Calculated properties

Within GGA-PBEsol, a neutral missing nitrogen atom (site 5 of 5) in WNb5CN5 (space group Cm) (36-atom supercell, elemental reference states) is found to have a defect formation enthalpy ΔHf of 2.8 eV.
The (100) face of NiNbSi2 (space group P4/nmm) (8.9 Å slab) was studied in HSE (remark: doubtful: it includes the strain energy of another functional's geometry), where its surface energy per unit area equals 2.6 J m⁻².
Within r²SCAN, aluminum-site beryllium in gahnite (Al2ZnO4) (1/8 substitution) is found to have a ΔE_sub of 5.0 eV.
Within LDA, Sn3Ge2Si (space group I-4m2) is found to have a theoretical band gap Eg of 0.0 eV.
TiZr7Si4 (space group Amm2) was studied in TM, where its mean density of states in a window of roughly ±0.4 eV centred on EF equals 0.597 states/eV per atom.
The (11-20) face of Al2CuTi (space group R-3m) (5.6 Å slab) was studied in HISS, where its mean density of states in a window of roughly ±0.2 eV centred on EF equals 0.355 states/eV per atom.
Within r2SCAN+rVV10, Al3NiHf2 (space group P6_3/mmc) is found to have a mean density of states in a window of roughly ±0.4 eV centred on EF of 0.767 states/eV per atom.
Within r2SCAN+SOC, La2Pd3InSi4 (space group P-4m2) is found to have a mean density of states in a window of roughly ±0.4 eV centred on EF of 0.329 states/eV per atom.